{"formula": "WSe2", "case": "recoiling Se atom, 2H polytype, bonded to 3 W, 150-atom cell at 0 K, at r2SCAN+rVV10's lattice, kicked about 3° off [0001], 47° from pointing at a bonded neighbour, on a line that passes 0.2 Å from the Se atom 3.3 Å ahead, one trajectory after a recoil of 42.8 eV", "xc": "r²SCAN molecular dynamics", "kinetic energy of the primary knock-on atom at 62.37 fs [eV]": 0.33, "kinetic energy of the primary knock-on atom at 92.64 fs [eV]": 0.08, "kinetic energy of the primary knock-on atom at 138.68 fs [eV]": 0.08, "kinetic energy of the primary knock-on atom at 209.48 fs [eV]": 0.96, "kinetic energy of the primary knock-on atom at 311.07 fs [eV]": 0.24, "kinetic energy of the primary knock-on atom at 462.72 fs [eV]": 0.72}
{"formula": "Sb₂Te₃", "case": "Te recoil, tetradymite structure, 6-fold coordinated by Sb, 140-atom supercell at 0 K, r2SCAN+rVV10 lattice constants, recoil ~3° from [112̄0] and 45° from a bond direction, impact parameter 0.2 Å with the Te atom 4.3 Å ahead, single trajectory at 22.6 eV recoil energy", "xc": "r²SCAN molecular dynamics", "kinetic energy of the primary knock-on atom at 882.11 fs [eV]": 0.13, "kinetic energy of the primary knock-on atom at 1324.61 fs [eV]": 0.04}